We ran DFT (LDA) on rhombohedral Te3As4 (R-3m, rhombohedral) (-2.4% equibiaxial strain in (0001)) and found that its density of states within about 0.2 eV of the Fermi energy is 0.136 states/eV per atom.
We ran PBEsol+SOC on cubic Cu4AuGd (F-43m, cubic) and found that its density of states within about 0.2 eV of the Fermi energy is 0.513 states/eV per atom.